Relaxed structures from a DFT study of the etch step (*Si)2(*SiF)CF + F(g) → (*Si)2CF2 + *SiF• (F• breaking the C-Si dimer bond, from the C side; C in place of the reacting Si atom) on Si(100)-(2×1), with one F on each dimer atom

They can include metastable forms and reference structures, such as a clean host or a free molecule. Learned potentials proposed many of the starting structures, and made any amorphous part.

A slab (CF8H16Si55), relaxed in r2SCAN+rVV10 with the first 32 atoms held:
80
Lattice="10.8715 0 0 0 10.8715 0 0 0 25" pbc="T T F"
H 0.806 0.806 6.004
H 6.24 0.804 6
H 1.912 1.912 6.004
H 7.35 1.914 6
H 3.523 3.523 6.004
H 8.957 3.522 6
H 4.63 4.63 6.004
H 10.068 4.632 6
H 0.804 6.24 6
H 6.241 6.241 6.004
H 1.914 7.35 6
H 7.348 7.348 6.004
H 3.522 8.957 6
H 8.959 8.959 6.004
H 4.632 10.068 6
H 10.066 10.066 6.004
Si 0 0 6.927
Si 5.436 0 6.927
Si 2.718 2.718 6.927
Si 8.154 2.718 6.927
Si 0 5.436 6.927
Si 5.436 5.436 6.927
Si 2.718 8.154 6.927
Si 8.154 8.154 6.927
Si 4.077 1.359 8.286
Si 9.513 1.359 8.286
Si 1.359 4.077 8.286
Si 6.795 4.077 8.286
Si 4.077 6.795 8.286
Si 9.513 6.795 8.286
Si 1.359 9.513 8.286
Si 6.795 9.513 8.286
Si 8.137 0.016 9.646
Si 5.472 2.682 9.626
Si 10.836 2.745 9.644
Si 2.693 5.461 9.637
Si 0.009 8.145 9.642
Si 5.409 8.189 9.644
Si 8.189 5.412 9.652
Si 2.741 10.837 9.652
Si 1.333 1.344 10.904
Si 4.091 4.063 10.879
Si 6.81 6.821 10.904
Si 9.508 9.517 10.951
Si 6.801 1.352 11.074
Si 9.525 4.082 11.114
Si 1.346 6.807 11.058
Si 4.072 9.5 11.114
Si 2.717 2.699 12.177
Si 5.454 5.437 12.177
Si 0 0.006 12.276
Si 8.147 8.154 12.276
Si 5.437 0.019 12.486
Si 8.135 2.717 12.486
Si 0.052 5.447 12.5
Si 2.706 8.102 12.5
Si 3.993 1.465 13.71
Si 1.641 4.111 13.701
Si 6.688 4.161 13.71
Si 4.043 6.513 13.701
Si 9.457 6.849 13.749
Si 1.304 9.568 13.749
Si 9.605 1.35 13.753
Si 6.804 9.42 13.753
C 3.235 4.918 14.56
Si 4.659 3.495 14.749
Si 2.222 0.526 14.929
Si 0.597 2.32 14.926
Si 7.628 5.931 14.929
Si 5.834 7.557 14.926
Si 10.357 8.668 14.948
Si 8.645 10.381 14.943
F 2.881 5.272 15.883
F 4.8 3.353 16.331
F 2.638 0.143 16.427
F 0.184 2.709 16.423
F 8.012 5.515 16.427
F 5.444 7.97 16.422
F 8.254 10.771 16.446
F 10.738 8.288 16.456

A slab (CF9H16Si55), relaxed in r2SCAN+rVV10 with the first 32 atoms held:
81
Lattice="10.8715 0 0 0 10.8715 0 0 0 25" pbc="T T F"
H 0.806 0.806 6.004
H 6.24 0.804 6
H 1.912 1.912 6.004
H 7.35 1.914 6
H 3.523 3.523 6.004
H 8.957 3.522 6
H 4.63 4.63 6.004
H 10.068 4.632 6
H 0.804 6.24 6
H 6.241 6.241 6.004
H 1.914 7.35 6
H 7.348 7.348 6.004
H 3.522 8.957 6
H 8.959 8.959 6.004
H 4.632 10.068 6
H 10.066 10.066 6.004
Si 0 0 6.927
Si 5.436 0 6.927
Si 2.718 2.718 6.927
Si 8.154 2.718 6.927
Si 0 5.436 6.927
Si 5.436 5.436 6.927
Si 2.718 8.154 6.927
Si 8.154 8.154 6.927
Si 4.077 1.359 8.286
Si 9.513 1.359 8.286
Si 1.359 4.077 8.286
Si 6.795 4.077 8.286
Si 4.077 6.795 8.286
Si 9.513 6.795 8.286
Si 1.359 9.513 8.286
Si 6.795 9.513 8.286
Si 8.137 0.015 9.643
Si 5.474 2.693 9.642
Si 10.839 2.744 9.639
Si 2.695 5.454 9.629
Si 0.014 8.138 9.638
Si 5.419 8.182 9.634
Si 2.748 10.83 9.644
Si 8.183 5.405 9.663
Si 1.337 1.337 10.896
Si 4.084 4.093 10.92
Si 6.783 6.813 10.938
Si 9.509 9.508 10.947
Si 6.801 1.347 11.08
Si 9.536 4.08 11.119
Si 1.356 6.793 11.05
Si 4.089 9.49 11.097
Si 2.727 2.674 12.178
Si 5.406 5.48 12.244
Si 8.165 8.136 12.279
Si 0.006 10.869 12.256
Si 8.139 2.716 12.475
Si 0.081 5.429 12.507
Si 2.753 8.066 12.452
Si 5.454 10.86 12.487
Si 4.007 1.428 13.701
Si 1.651 4.063 13.714
Si 6.679 4.177 13.711
Si 9.485 6.83 13.745
Si 1.326 9.541 13.714
Si 9.607 1.331 13.753
Si 6.825 9.39 13.758
Si 3.795 6.651 14.195
C 3.227 4.793 14.665
Si 4.689 3.436 14.757
Si 2.235 0.487 14.918
Si 0.602 2.279 14.927
Si 7.672 5.91 14.94
Si 10.393 8.648 14.939
Si 8.665 10.35 14.938
Si 5.904 7.542 15.003
F 2.853 7.377 15.325
F 2.824 4.896 16.021
F 4.908 3.238 16.323
F 2.652 0.097 16.411
F 0.188 2.664 16.423
F 8.083 5.459 16.419
F 10.769 8.283 16.448
F 8.284 10.746 16.441
F 5.696 8.016 16.52

A slab (CF9H16Si55, net moment 1 μB), relaxed in r2SCAN+rVV10 with the first 32 atoms held:
81
Lattice="10.8715 0 0 0 10.8715 0 0 0 25" pbc="T T F"
H 0.806 0.806 6.004
H 6.24 0.804 6
H 1.912 1.912 6.004
H 7.35 1.914 6
H 3.523 3.523 6.004
H 8.957 3.522 6
H 4.63 4.63 6.004
H 10.068 4.632 6
H 0.804 6.24 6
H 6.241 6.241 6.004
H 1.914 7.35 6
H 7.348 7.348 6.004
H 3.522 8.957 6
H 8.959 8.959 6.004
H 4.632 10.068 6
H 10.066 10.066 6.004
Si 0 0 6.927
Si 5.436 0 6.927
Si 2.718 2.718 6.927
Si 8.154 2.718 6.927
Si 0 5.436 6.927
Si 5.436 5.436 6.927
Si 2.718 8.154 6.927
Si 8.154 8.154 6.927
Si 4.077 1.359 8.286
Si 9.513 1.359 8.286
Si 1.359 4.077 8.286
Si 6.795 4.077 8.286
Si 4.077 6.795 8.286
Si 9.513 6.795 8.286
Si 1.359 9.513 8.286
Si 6.795 9.513 8.286
Si 8.137 0.016 9.643
Si 5.471 2.683 9.634
Si 10.862 2.734 9.64
Si 2.691 5.462 9.64
Si 0.008 8.145 9.642
Si 5.419 8.163 9.64
Si 8.163 5.421 9.65
Si 2.733 10.862 9.65
Si 4.087 4.067 10.892
Si 9.507 9.518 10.949
Si 1.368 1.38 10.96
Si 9.524 4.077 11.049
Si 6.774 6.785 10.96
Si 4.077 9.501 11.049
Si 6.805 1.348 11.075
Si 1.344 6.81 11.06
Si 0 0.016 12.274
Si 2.757 2.757 12.271
Si 5.397 5.397 12.272
Si 8.137 8.153 12.274
Si 8.188 2.716 12.441
Si 10.867 5.44 12.448
Si 2.713 8.158 12.448
Si 5.438 10.838 12.441
Si 4.024 1.379 13.697
Si 6.775 4.129 13.697
Si 1.542 4.164 13.722
Si 3.989 6.611 13.722
Si 9.448 6.848 13.733
Si 1.305 9.577 13.733
Si 9.608 1.345 13.759
Si 6.809 9.418 13.759
C 2.746 5.408 14.533
Si 2.22 0.52 14.936
Si 0.585 2.32 14.945
Si 7.634 5.933 14.936
Si 5.833 7.569 14.945
Si 10.369 8.657 14.922
Si 8.656 10.369 14.948
Si 5.436 2.717 14.999
F 6.416 1.738 15.794
F 2.521 5.632 15.849
F 4.619 3.535 16.093
F 2.627 0.137 16.438
F 8.016 5.527 16.438
F 10.754 8.271 16.429
F 0.179 2.676 16.452
F 5.478 7.974 16.452
F 8.339 10.686 16.482

A slab (CF9H16Si55), relaxed in r2SCAN+rVV10 with the first 32 atoms held:
81
Lattice="10.8715 0 0 0 10.8715 0 0 0 25" pbc="T T F"
H 0.806 0.806 6.004
H 6.24 0.804 6
H 1.912 1.912 6.004
H 7.35 1.914 6
H 3.523 3.523 6.004
H 8.957 3.522 6
H 4.63 4.63 6.004
H 10.068 4.632 6
H 0.804 6.24 6
H 6.241 6.241 6.004
H 1.914 7.35 6
H 7.348 7.348 6.004
H 3.522 8.957 6
H 8.959 8.959 6.004
H 4.632 10.068 6
H 10.066 10.066 6.004
Si 0 0 6.927
Si 5.436 0 6.927
Si 2.718 2.718 6.927
Si 8.154 2.718 6.927
Si 0 5.436 6.927
Si 5.436 5.436 6.927
Si 2.718 8.154 6.927
Si 8.154 8.154 6.927
Si 4.077 1.359 8.286
Si 9.513 1.359 8.286
Si 1.359 4.077 8.286
Si 6.795 4.077 8.286
Si 4.077 6.795 8.286
Si 9.513 6.795 8.286
Si 1.359 9.513 8.286
Si 6.795 9.513 8.286
Si 5.469 2.675 9.634
Si 10.838 2.75 9.635
Si 8.135 0.011 9.651
Si 8.185 5.418 9.65
Si 2.7 5.462 9.651
Si 0.017 8.146 9.66
Si 5.381 8.199 9.656
Si 2.746 10.821 9.664
Si 1.348 1.364 10.886
Si 4.1 4.063 10.893
Si 6.811 6.835 10.892
Si 9.512 9.523 10.961
Si 6.778 1.324 11.08
Si 9.524 4.08 11.093
Si 1.37 6.82 11.075
Si 3.985 9.429 11.136
Si 2.728 2.694 12.192
Si 5.5 5.42 12.171
Si 10.864 0.06 12.253
Si 8.143 8.154 12.277
Si 8.139 2.703 12.483
Si 0.052 5.426 12.508
Si 5.385 10.819 12.491
Si 2.41 7.815 12.996
Si 4.006 1.44 13.706
Si 1.686 4.127 13.716
Si 6.738 4.154 13.703
Si 9.483 6.877 13.733
Si 9.614 1.376 13.76
Si 4.16 6.444 13.761
Si 6.801 9.409 13.764
Si 1.267 9.715 13.78
F 1.552 6.983 14.242
C 3.329 4.843 14.604
Si 4.73 3.434 14.759
Si 0.591 2.386 14.948
Si 7.696 5.919 14.943
Si 2.217 0.611 14.994
Si 5.909 7.533 14.979
Si 10.321 8.731 14.963
Si 8.608 10.426 14.954
F 2.99 5.174 15.931
F 4.917 3.249 16.332
F 0.135 2.804 16.423
F 8.121 5.463 16.417
F 8.176 10.862 16.434
F 2.642 0.201 16.48
F 5.51 7.95 16.471
F 10.707 8.337 16.464

A slab (CF9H16Si55, net moment 1 μB), relaxed in r2SCAN+rVV10 with the first 32 atoms held:
81
Lattice="10.8715 0 0 0 10.8715 0 0 0 25" pbc="T T F"
H 0.806 0.806 6.004
H 6.24 0.804 6
H 1.912 1.912 6.004
H 7.35 1.914 6
H 3.523 3.523 6.004
H 8.957 3.522 6
H 4.63 4.63 6.004
H 10.068 4.632 6
H 0.804 6.24 6
H 6.241 6.241 6.004
H 1.914 7.35 6
H 7.348 7.348 6.004
H 3.522 8.957 6
H 8.959 8.959 6.004
H 4.632 10.068 6
H 10.066 10.066 6.004
Si 0 0 6.927
Si 5.436 0 6.927
Si 2.718 2.718 6.927
Si 8.154 2.718 6.927
Si 0 5.436 6.927
Si 5.436 5.436 6.927
Si 2.718 8.154 6.927
Si 8.154 8.154 6.927
Si 4.077 1.359 8.286
Si 9.513 1.359 8.286
Si 1.359 4.077 8.286
Si 6.795 4.077 8.286
Si 4.077 6.795 8.286
Si 9.513 6.795 8.286
Si 1.359 9.513 8.286
Si 6.795 9.513 8.286
Si 8.13 0.021 9.646
Si 5.473 2.683 9.621
Si 8.188 5.41 9.647
Si 2.689 5.456 9.645
Si 0.006 8.147 9.64
Si 5.406 8.192 9.639
Si 2.737 10.841 9.645
Si 10.85 2.745 9.66
Si 1.366 1.341 10.942
Si 4.102 4.054 10.893
Si 6.813 6.826 10.893
Si 9.505 9.523 10.944
Si 6.787 1.356 11.074
Si 9.514 4.077 11.114
Si 1.338 6.806 11.058
Si 4.055 9.502 11.093
Si 2.755 2.705 12.224
Si 5.451 5.459 12.173
Si 10.854 0.017 12.276
Si 8.145 8.157 12.265
Si 5.39 0.032 12.457
Si 8.114 2.721 12.492
Si 0.037 5.444 12.492
Si 2.685 8.125 12.487
Si 1.635 4.117 13.703
Si 6.666 4.178 13.708
Si 4.027 6.553 13.678
Si 9.445 6.852 13.745
Si 6.789 9.433 13.718
Si 1.282 9.583 13.74
Si 9.589 1.359 13.758
Si 4.268 1.281 14.187
C 3.19 4.987 14.545
Si 4.604 3.599 14.765
Si 0.591 2.323 14.927
Si 7.604 5.949 14.929
Si 5.818 7.586 14.911
Si 10.336 8.679 14.943
Si 8.614 10.386 14.936
Si 2.184 0.504 14.996
F 5.323 0.823 15.367
F 2.813 5.376 15.851
F 0.174 2.73 16.417
F 4.773 3.565 16.351
F 7.988 5.54 16.427
F 5.423 8.005 16.402
F 10.72 8.297 16.448
F 8.234 10.758 16.443
F 2.369 0.065 16.527

A slab (CF9H16Si55, net moment 1 μB), relaxed in r2SCAN+rVV10 with the first 32 atoms held:
81
Lattice="10.8715 0 0 0 10.8715 0 0 0 25" pbc="T T F"
H 0.806 0.806 6.004
H 6.24 0.804 6
H 1.912 1.912 6.004
H 7.35 1.914 6
H 3.523 3.523 6.004
H 8.957 3.522 6
H 4.63 4.63 6.004
H 10.068 4.632 6
H 0.804 6.24 6
H 6.241 6.241 6.004
H 1.914 7.35 6
H 7.348 7.348 6.004
H 3.522 8.957 6
H 8.959 8.959 6.004
H 4.632 10.068 6
H 10.066 10.066 6.004
Si 0 0 6.927
Si 5.436 0 6.927
Si 2.718 2.718 6.927
Si 8.154 2.718 6.927
Si 0 5.436 6.927
Si 5.436 5.436 6.927
Si 2.718 8.154 6.927
Si 8.154 8.154 6.927
Si 4.077 1.359 8.286
Si 9.513 1.359 8.286
Si 1.359 4.077 8.286
Si 6.795 4.077 8.286
Si 4.077 6.795 8.286
Si 9.513 6.795 8.286
Si 1.359 9.513 8.286
Si 6.795 9.513 8.286
Si 8.134 0.02 9.645
Si 5.472 2.682 9.633
Si 10.868 2.732 9.641
Si 2.69 5.464 9.638
Si 0.002 8.151 9.637
Si 5.422 8.158 9.641
Si 8.164 5.419 9.653
Si 2.735 10.861 9.653
Si 4.086 4.067 10.886
Si 9.503 9.522 10.95
Si 1.373 1.38 10.968
Si 9.526 4.072 11.048
Si 1.338 6.816 11.048
Si 6.774 6.78 10.969
Si 4.082 9.499 11.048
Si 6.802 1.351 11.08
Si 10.87 0.017 12.277
Si 2.768 2.763 12.277
Si 5.391 5.386 12.277
Si 8.136 8.155 12.277
Si 8.187 2.719 12.445
Si 10.857 5.454 12.435
Si 2.699 8.168 12.435
Si 5.435 10.838 12.445
Si 4.036 1.391 13.706
Si 6.762 4.118 13.707
Si 1.509 4.161 13.689
Si 3.993 6.645 13.689
Si 9.445 6.85 13.735
Si 1.303 9.58 13.735
Si 9.6 1.34 13.761
Si 6.814 9.425 13.761
C 2.707 5.447 14.642
Si 2.222 0.527 14.929
Si 0.575 2.319 14.935
Si 7.627 5.931 14.929
Si 5.834 7.579 14.935
Si 10.375 8.65 14.924
Si 5.508 2.645 15.036
Si 8.666 10.359 14.954
F 1.865 6.288 15.361
F 6.581 1.571 15.605
F 3.418 4.735 15.597
F 2.618 0.155 16.437
F 0.183 2.693 16.441
F 7.999 5.537 16.437
F 5.461 7.97 16.441
F 10.75 8.276 16.435
F 8.379 10.647 16.5
